Simulation summary

NbGeAs (P4/nmm, No. 129), neutral Ge(i), 24-atom cell by HSE12s → density of states N(E) averaged over approximately EF ± 0.4 eV 0.301 states/eV per atom